Cd4ZnSe2Te3 (R3m), (11-20) surface, 6.6 Å film by optPBE-vdW (remark: doubtful: it includes the strain energy of another functional's geometry) => γ_surf 0.35 J m⁻²
tetragonal MgZr9In2 (P4/mmm), magnesium-site calcium, 1 in 4 by r2SCAN => density of states N(E) averaged over approximately EF ± 0.4 eV 0.952 states/eV per atom
cubic Ti6Ni7Al16 (Fm-3m), neutral vacant nickel site (site 1 of 2), 29-atom cell by PBEsol+DMFT => largest long-lived d-shell local moment in the paramagnetic state 0.178 μB, max. instantaneous d moment 1.659 μB
wolframite-type GaTaO4 (P2/c), Pt substituting for Ga, 25% Pt by PBEsol (remark: doubtful: the moment doesn't fit the electron count, so bands are partly filled on this k-mesh) => total spin magnetic moment of the cell 0.561 μB, largest atomic spin magnetic moment 0.254 μB
tetragonal TiS2 (I4_1/amd), titanium-site tin, 1 in 8 by SevenNet-0+D3(BJ) (machine-learned potential) => substitution energy 2.64 eV
Mg2CdHgTe4 (Amm2), Bi substituting for Te (next to 1 Cd, 1 Hg and 2 Mg), 1 in 16 by PBEsol => substitution energy 2.05 eV
tetragonal Cr2InS4 (I4_1/amd) by HSE06 => largest atomic spin magnetic moment 3.129 μB
monoclinic EuGa(001) slab (C2/m), 15.7 Å film by HISS => work function Φ 2.74 eV
rhombohedral CaY2Al9 (R-3m), yttrium-site lutetium, 1 in 8 by r2SCAN => substitution energy 0.17 eV
cubic NbW3(110) slab (Fm-3m), 6.7 Å film by HSE12s+SOC => calculated band-gap energy 0.00 eV
trigonal CsFeGaF6(11-20) slab (P312), 8.1 Å film by HSE06 => valence band maximum below the vacuum level 5.89 eV
monoclinic NbV3O8 (Pm) by r2SCAN => density of states N(E) averaged over approximately EF ± 0.4 eV 0.354 states/eV per atom, electron spin polarization in an energy window around EF 99.89 %, largest atomic spin magnetic moment 1.236 μB
Y3PdAg2 (P-3m1), (11-20) surface, 5.0 Å film by HSEsol => work function Φ 3.12 eV
monoclinic NaH3Co2Mo2O10 (C2/m) by PBEsol (remark: doubtful) => calculated widest band gap in the vicinity of the Fermi level 0.474 eV
trigonal NaSrGaF6 (P312) by PBEsol => C13 43.69 GPa, C33 70.76 GPa, C44 36.62 GPa, Poisson's ratio (Hill) 0.308
trigonal CdZn2S2Te (P3m1) by PBEsol => C33 108.8 GPa, C44 20.38 GPa, Poisson's ratio (Hill) 0.327, aggregate compressional wave velocity VP 4.271 km/s, speed of sound (shear waves, polycrystal) 2.168 km/s, Debye characteristic temperature from elastic data 251.2 K